Simulation summary

formula  system  functional  remark  result
OH-terminated a-WO₃ (4.1 OH/nm²) as a model for tungsten native oxide  reaction O-H* + Hf(NMe2)4 → O-Hf(NMe2)3* + HNMe2 (Hf(NMe2)4 = tetrakis(dimethylamido)hafnium) at a full inhibitor layer of acetic acid (bound by AcOH + OH* → C2H3O2* + H2O; 3.4 per nm²), less one molecule per cell,, 1.46 nm² surface unit cell, gas-phase pressure of 10 Pa  transition-state theory on rev-vdW-DF2//r2SCAN+rVV10  not checked against measurements; from a constrained structure, not a true saddle; its electronic state is in doubt; may be too low, as electrons probably enter the slab's coarsely sampled conduction band; one patch of a glass that a learned potential made; the constraint may raise the top; with estimated vibrations  log10 of net reaction events per site per second at 150 °C, disregarding competing reactions -0.2; log10 of net reaction events per site per second at 250 °C, disregarding competing reactions -1.2; log10 of net reaction events per site per second at 350 °C, disregarding competing reactions -1.8
clean Ru(0001) surface  reaction Al(iBu)3 → C12H26Al* + H* (by C-H scission; Al(iBu)3 = triisobutylaluminium), 1.57 nm² surface unit cell, gas-phase pressure of 10 Pa  transition-state theory on optB88-vdW//r2SCAN+rVV10  r2SCAN+rVV10 missed its lab check on sticking probabilities; a lower path may exist; with estimated vibrations  log10 of net reaction events per site per second at 150 °C, disregarding competing reactions 4.3; log10 of net reaction events per site per second at 250 °C, disregarding competing reactions 4.2; log10 of net reaction events per site per second at 350 °C, disregarding competing reactions 4.2; log10 of net reaction events per site per second at 450 °C, disregarding competing reactions 4.1
β-Si₃N₄(0001) surface terminated with 6.0 OH nm⁻² and 6.0 NH nm⁻²  reaction O-[C4H12NSi]* + Ru(EtCp)2 → O-Ru(EtCp)* + [C4H12NSi]EtCp (Ru(EtCp)2 = bis(ethylcyclopentadienyl)ruthenium) at a full inhibitor layer of bis(dimethylamino)dimethylsilane (bound by SiMe2(NMe2)2 + H* → SiC4H12N* + C2H7N; 2.0 per nm²), less one molecule per cell,, 1.50 nm² surface unit cell, gas-phase pressure of 10 Pa  transition-state theory on HSE06-D3(BJ)//r2SCAN+rVV10  not checked against measurements; from a constrained structure, not a true saddle; the final products' energy is unknown; the slab has a lower form; with estimated vibrations  log10 of net reaction events per site per second at 150 °C, disregarding competing reactions -63.3; log10 of net reaction events per site per second at 250 °C, disregarding competing reactions -51.4; log10 of net reaction events per site per second at 350 °C, disregarding competing reactions -43.4
hydroxylated monoclinic ZrO2(-111), with 4.5 bridging OH per nm²  reaction O-H* + SiMe2(NMe2)2 → O-SiMe2(NMe2)* + HNMe2 (SiMe2(NMe2)2 = bis(dimethylamino)dimethylsilane), 1.33 nm² cell, gas at 10 Pa  transition-state theory on ωB97M-V//r2SCAN+rVV10  r2SCAN+rVV10 missed its lab check on sticking probabilities; includes a rearrangement of the surface  log10 of net reaction events per site per second at 150 °C, disregarding competing reactions -0.2; log10 of net reaction events per site per second at 250 °C, disregarding competing reactions 1.0; log10 of net reaction events per site per second at 350 °C, disregarding competing reactions 0.4; log10 of net reaction events per site per second at 450 °C, disregarding competing reactions -0.1
non-crystalline Al₂O₃ with 7.2 surface OH groups per square nanometer  reaction [C5H7O2]* + Mo(NtBu)2(NMe2)2 → NMe2* + [C5H7O2]Mo(NtBu)2(NMe2)* (Mo(NtBu)2(NMe2)2 = bis(tert-butylimido)bis(dimethylamido)molybdenum) at a full inhibitor layer of acetylacetone (enol) (bound by Hacac + OH* → C5H7O2* + H2O; 3.6 per nm²), less one molecule per cell,, 1.11 nm² surface unit cell, gas-phase pressure of 10 Pa  transition-state theory on ωB97M-V//r2SCAN+rVV10  not checked against measurements; a lower path may exist; crowded by its periodic images; one patch of a glass that a learned potential made; the product can fall back, so it assumes a further step that takes 1 s; the slab has a lower form; with estimated vibrations  log10 of net reaction events per site per second at 150 °C, disregarding competing reactions -27.1; log10 of net reaction events per site per second at 250 °C, disregarding competing reactions -25.8; log10 of net reaction events per site per second at 350 °C, disregarding competing reactions -25.0
bare Cu(111)  reaction MoO2Cl2 → MoO2Cl* + Cl* at a full inhibitor layer of acetic acid (bound by AcOH → C2H3O2* + ½ H2; 6.7 per nm²), 1.48 nm² cell, gas at 10 Pa  transition-state theory on optB88-vdW//r2SCAN+rVV10  not checked against measurements; from a constrained structure, not a true saddle; the inhibitors move aside, over an unknown barrier; the product can fall back, so it assumes a further step that takes 1 s; the top may be a constrained point on the way into the layer; with estimated vibrations  log10 of net reaction events per site per second at 250 °C, disregarding competing reactions -6.0; log10 of net reaction events per site per second at 400 °C, disregarding competing reactions -7.5; log10 of net reaction events per site per second at 550 °C, disregarding competing reactions -8.5
clean Mo(110) surface  reaction Mo(NMe2)4 → Mo(NMe2)3* + NMe2* (Mo(NMe2)4 = tetrakis(dimethylamido)molybdenum) at a full inhibitor layer of bis(dimethylamino)dimethylsilane (bound by SiMe2(NMe2)2 → SiC6H17N2* + ½ H2; 2.0 per nm²), 1.54 nm² surface unit cell, gas-phase pressure of 10 Pa  transition-state theory on rev-vdW-DF2//r2SCAN+rVV10  not checked against measurements; a product has no bond to the surface, and might desorb; an unconfirmed saddle; its electronic state is in doubt; the inhibitors move aside, over an unknown barrier; the product can fall back, so it assumes a further step that takes 1 s; with estimated vibrations  log10 of net reaction events per site per second at 150 °C, disregarding competing reactions -26.4; log10 of net reaction events per site per second at 250 °C, disregarding competing reactions -24.4; log10 of net reaction events per site per second at 350 °C, disregarding competing reactions -23.3
non-crystalline HfO₂ with 6.7 surface OH groups per square nanometer  reaction O-H* + Hf(MeCp)2Me(OMe) → O-Hf(MeCp)2(OMe)* + CH4 (Hf(MeCp)2Me(OMe) = methoxo(methyl)bis(methylcyclopentadienyl)hafnium) at a full inhibitor layer of bis(dimethylamino)dimethylsilane (bound by SiMe2(NMe2)2 + H* → SiC4H12N* + C2H7N; 1.7 per nm²), less one molecule per cell,, 1.19 nm² surface unit cell, gas-phase pressure of 10 Pa  transition-state theory on HSE06-D3(BJ)//r2SCAN+rVV10  not checked against measurements; a spectator ligand has slipped on or left its metal; one patch of a glass that a learned potential made; with estimated vibrations  log10 of net reaction events per site per second at 150 °C, disregarding competing reactions -9.3; log10 of net reaction events per site per second at 250 °C, disregarding competing reactions -5.8; log10 of net reaction events per site per second at 350 °C, disregarding competing reactions -5.2
clean W(110) surface  reaction HfCp(NMe2)3 → C11H22HfN3* + H* (by C-H scission; HfCp(NMe2)3 = (cyclopentadienyl)tris(dimethylamido)hafnium) at a full inhibitor layer of (dimethylamino)trimethylsilane (bound by SiMe3(NMe2) → SiC5H14N* + ½ H2; 2.0 per nm²), 1.48 nm² surface unit cell, gas-phase pressure of 10 Pa  transition-state theory on rev-vdW-DF2//r2SCAN+rVV10  not checked against measurements; assumes that the H is carried off; the inhibitors move aside, over an unknown barrier; with estimated vibrations  log10 of net reaction events per site per second at 150 °C, disregarding competing reactions -14.5; log10 of net reaction events per site per second at 250 °C, disregarding competing reactions -13.1; log10 of net reaction events per site per second at 350 °C, disregarding competing reactions -12.1
clean Pt(111) surface  reaction Ru(tmm)(CO)3 → Ru(tmm)(CO)2* + CO* (Ru(tmm)(CO)3 = tricarbonyl(trimethylenemethane)ruthenium) at a full inhibitor layer of butanethiol (bound by BuSH → C4H9S* + ½ H2; 5.4 per nm²), less one molecule per cell,, 1.67 nm² surface unit cell, gas-phase pressure of 10 Pa  transition-state theory on optB88-vdW//r2SCAN+rVV10  not checked against measurements; a higher saddle may lie on the way; from a constrained structure, not a true saddle; the product can fall back, so it assumes a further step that takes 1 s; with estimated vibrations  log10 of net reaction events per site per second at 150 °C, disregarding competing reactions -9.7; log10 of net reaction events per site per second at 250 °C, disregarding competing reactions -10.5; log10 of net reaction events per site per second at 350 °C, disregarding competing reactions -10.9
Cl-capped silicon (100)-(2×1) surface, one Cl on each atom of the dimers  reaction B2H6 → B2H5* + H* (opening one of the surface's Si-Si bonds), 1.18 nm² surface unit cell, gas-phase pressure of 10 Pa  transition-state theory on rev-vdW-DF2//r2SCAN+rVV10  this method missed its lab check on sticking probabilities; the product can fall back, so it assumes a further step that takes 1 s; with estimated vibrations  log10 of net reaction events per site per second at 150 °C, disregarding competing reactions -25.2; log10 of net reaction events per site per second at 250 °C, disregarding competing reactions -20.3; log10 of net reaction events per site per second at 350 °C, disregarding competing reactions -18.5; log10 of net reaction events per site per second at 450 °C, disregarding competing reactions -17.6
dried non-crystalline SiO₂ featuring exposed, strained Si sites and free OH groups at an areal density of 1.4 nm⁻²  reaction [C6H5N]H* + HfCl4 → [C6H5N]HfCl3* + HCl at a full inhibitor layer of aniline (bound by aniline → C6H6N* + H*; 1.4 per nm²), 1.45 nm² surface unit cell, gas-phase pressure of 10 Pa  transition-state theory on rev-vdW-DF2//r2SCAN+rVV10  not checked against measurements; from a constrained structure, not a true saddle; one patch of a glass that a learned potential made; the slab has a lower form; with estimated vibrations  log10 of net reaction events per site per second at 150 °C, disregarding competing reactions -6.5; log10 of net reaction events per site per second at 250 °C, disregarding competing reactions -5.5; log10 of net reaction events per site per second at 350 °C, disregarding competing reactions -4.8
Cu2O(100) with 5.6 bridging OH per nm² (a model of copper's native oxide)  reaction OH* + BuSH → SBu* + H2O (BuSH = butanethiol), 1.43 nm² cell, gas at 10 Pa  transition-state theory on rev-vdW-DF2//r2SCAN+rVV10  this method missed its lab check on sticking probabilities  log10 of net reaction events per site per second at 150 °C, disregarding competing reactions 0.1; log10 of net reaction events per site per second at 250 °C, disregarding competing reactions 0.0; log10 of net reaction events per site per second at 350 °C, disregarding competing reactions -0.1; log10 of net reaction events per site per second at 450 °C, disregarding competing reactions -0.2
pristine (100) surface of TiN  reaction C5H13O2Si* + H2 → C5H14O2Si + H* at a full inhibitor layer of trimethoxy(propyl)silane (bound by Si(nPr)(OMe)3 → SiC5H13O2* + CH3O*; 1.7 per nm²), 1.78 nm² surface unit cell, gas-phase pressure of 10 Pa  transition-state theory on optB88-vdW//r2SCAN+rVV10  r2SCAN+rVV10 missed its lab check on layers' densities and losses; a higher saddle may lie on the way  log10 of net reaction events per site per second at 150 °C, disregarding competing reactions -16.2; log10 of net reaction events per site per second at 250 °C, disregarding competing reactions -11.3; log10 of net reaction events per site per second at 350 °C, disregarding competing reactions -8.6; log10 of net reaction events per site per second at 450 °C, disregarding competing reactions -6.7
non-crystalline InGaZnO₄ with 6.9 surface OH groups per square nanometer  reaction [C4H9S]* + Ru(tmm)(CO)3 → [C4H9S]Ru(tmm)(CO)2* + CO (Ru(tmm)(CO)3 = tricarbonyl(trimethylenemethane)ruthenium) at a full inhibitor layer of butanethiol (bound by BuSH + OH* → C4H9S* + H2O; 5.2 per nm²), less one molecule per cell,, 1.16 nm² surface unit cell, gas-phase pressure of 10 Pa  transition-state theory on HSE06-D3(BJ)//r2SCAN+rVV10  not checked against measurements; an unconfirmed saddle; one patch of a glass that a learned potential made; the separated products may be too high; the slab has a lower form; with estimated vibrations  log10 of net reaction events per site per second at 150 °C, disregarding competing reactions -23.3; log10 of net reaction events per site per second at 250 °C, disregarding competing reactions -19.0; log10 of net reaction events per site per second at 350 °C, disregarding competing reactions -16.1
non-crystalline TiO₂ with 4.1 surface OH groups per square nanometer  reaction [C6H6N]* + Ru(tmm)(CO)3 → [C6H6N]Ru(tmm)(CO)2* + CO (Ru(tmm)(CO)3 = tricarbonyl(trimethylenemethane)ruthenium) at a full inhibitor layer of aniline (bound by aniline + OH* → C6H6N* + H2O; 2.7 per nm²), 1.46 nm² surface unit cell, gas-phase pressure of 10 Pa  transition-state theory on HSE06-D3(BJ)//r2SCAN+rVV10  not checked against measurements; an unconfirmed saddle; one patch of a glass that a learned potential made; the separated products may be too high; with estimated vibrations  log10 of net reaction events per site per second at 150 °C, disregarding competing reactions -13.6; log10 of net reaction events per site per second at 250 °C, disregarding competing reactions -11.3; log10 of net reaction events per site per second at 350 °C, disregarding competing reactions -9.6